Calculated properties

crystal; space group; case; method; result
Ag2CdSiTe4; I-42m; temperature: 300, bands: hse06, carriers: holes, doping: 19; AMSET without the carriers' screening of phonons (r2SCAN's bands fitted to HSE06's, with spin-orbit coupling); "AMSET hole drift mobility at T = 300 K 117 cm²/Vs; μh (AMSET, 300 K, second-best axis) 128 cm²/Vs; ratio of POP to total scattering rate for holes in the pristine crystal at T = 300 K 96 %; inverse hole lifetime due to polar phonons in the impurity-free crystal at 300 K 31.7 per ps; μh (p = 10¹⁹ cm⁻³, 300 K, AMSET) 64 cm²/Vs; p-type conductivity at p = 10¹⁹ cm⁻³ and 300 K (AMSET) 103 S/cm"
LiCd₂InSe₄; Cm, monoclinic; temperature: 300, carriers: holes, doping: 19; AMSET in r2SCAN with spin-orbit coupling; "AMSET hole drift mobility at T = 300 K 14 cm²/Vs; Seebeck coefficient calculated with AMSET at 300 K and a hole concentration of 10¹⁹ cm⁻³ 305 uV/K; maximum p-type power factor at 300 K from AMSET 15.0 μW/(cm K²)"
Na5CuI4; I4/mmm; temperature: 300, bands: hse06, carriers: holes, doping: 19; AMSET (r2SCAN's bands fitted to HSE06's, with spin-orbit coupling); "AMSET hole drift mobility at T = 300 K 6.04 cm²/Vs; μh (AMSET, 300 K, second-best axis) 9 cm²/Vs; ratio of POP to total scattering rate for holes in the pristine crystal at T = 300 K 99 %; inverse hole lifetime due to polar phonons in the impurity-free crystal at 300 K 335.5 per ps; μh (p = 10¹⁹ cm⁻³, 300 K, AMSET) 15 cm²/Vs; p-type conductivity at p = 10¹⁹ cm⁻³ and 300 K (AMSET) 25 S/cm"
MgGeAs2; I-42d; -; AMSET without the carriers' screening of phonons (r2SCAN's bands fitted to HSE06's, with spin-orbit coupling); "AMSET hole drift mobility at T = 300 K 416 cm²/Vs; maximum p-type power factor at 300 K from AMSET 9.7 μW/(cm K²); Seebeck coefficient calculated with AMSET at 300 K and a hole concentration of 10¹⁹ cm⁻³ 182 uV/K; maximum p-type thermoelectric figure of merit at 300 K (assumed κL) 0.18; μh (AMSET, 300 K, second-best axis) 262 cm²/Vs; inverse hole lifetime due to polar phonons in the impurity-free crystal at 300 K 11.6 per ps"